DFT results

rVV10 run on Ni5AsTe2 [I4/mmm, No. 139] finished: electronic DOS in a window of about ±0.2 eV centered on the Fermi energy = 0.810 states/eV per atom, G_Hill = 19.01 GPa, Hill-averaged Young's modulus = 49.93 GPa, elastic constant C11 = 100.7 GPa, elastic constant C12 = -10.73 GPa, elastic constant C13 = 40.23 GPa
DFT (PBEsol) run on MgHgSe2 [Cm, No. 8] finished: average distance from Hg to its 4 nearest neighbors = 2.658 Å
DFT (PBEsol) run on Sc3BiSbTe [C2, No. 5] finished: average volume per atom = 25 Å3/atom
mTASK run on InAl2P2Sb [Imm2, No. 44], (100) face, 12.3 Å film finished: EA = 3.6 eV
LMBJ run on Y2HfO5 [C2/c, No. 15] finished: theoretical largest energy gap near the Fermi level = 6.110 eV, theoretical HOMO-LUMO gap = 6.110 eV
DFT (PBEsol) run on Mo7CrN8 [P3m1], W substituting for Mo (site 3 of 3), 1 in 14 finished: substitution energy = 0.3 eV
r²SCAN+SOC run on HfRhNi4 [F-43m], Cu substituting for Rh, 1 in 4 finished: electronic DOS in a window of about ±0.4 eV centered on the Fermi energy = 1.060 states/eV per atom
MACE-MPA-0 (machine-learned potential) run on Mg4Ag3 [I4/mmm, No. 139] finished: average volume per atom = 19 Å3/atom
r2SCAN meta-GGA run on Rh3CoNi12 [P4/mmm, No. 123], Pt replacing Ni (PtNi) (site 2 of 5), 8.33% Pt finished: a = 3.646 Å, c = 14.04 Å, mean distance between the dopant and its 12 nearest neighbours = 2.598 Å, volume change per atom = 3.077 %
DFT-LDA run on thallium nitrite (TlNO2) [P3_121, No. 152], (10-10) face, 11.1 Å film finished: theoretical VBM–CBM gap = 1.6 eV
OFR2 run on Mg8LaZn4 [I4/mmm, No. 139], Al replacing Zn (AlZn) (site 1 of 2), 1 in 16 (remark: doubtful) finished: electronic DOS in a window of about ±0.4 eV centered on the Fermi energy = 0.329 states/eV per atom
MACE-MPA-0 (machine-learned potential) run on hexagonal perovskite Ba5Nb4O15 finished: formation energy per atom = -3.0 eV atom⁻¹